First-principles data

- Mg4Te3Se (Pm-3m, no. 221): DFT-LDA (remark: doubtful: it includes the strain energy of another functional's geometry) mixing energy relative to MgSe and MgTe in the Fm-3m structure 38.15 meV/atom
- Mg2TeSe (P4/mmm, no. 123): PET-OMat-S (machine-learned potential) mixing energy relative to MgSe and MgTe in the Fm-3m structure 52.17 meV/atom
- Mg4TeSe3 (Pm-3m, no. 221): HSE (remark: doubtful: it includes the strain energy of another functional's geometry) mixing energy relative to MgSe and MgTe in the Fm-3m structure 46.30 meV/atom